| compound | case | functional | remark | initial-state ΔBE(O 1s) vs. the O mean in the defect-free film [eV] | initial-state oxygen 1s core-electron binding energy minus that of the same atom without the defect [eV] |
|---|---|---|---|---|---|
| a-InGaZnO4 | O atom (bonded to 1 In and 2 Ga; 2.27 Å from the defect) at an O vacancy holding one H (charge -1; as H on metal; the missing O was bonded to 3 In and 1 Ga; nearest metals Ga at 2.0 Å, Ga at 2.2 Å, In at 2.3 Å, In at 2.3 Å and In at 2.9 Å) | DFT (r2SCAN) | not checked against measurements; a learned potential made the glass; metals trap two of the electrons, and in HSE06 such forms are almost never as stable as charge +1; includes a lasting rearrangement of the glass; without the cell's charged background, about 0.2 eV higher per unit of positive charge; with the core hole its sign may differ | -0.24 | -0.01 |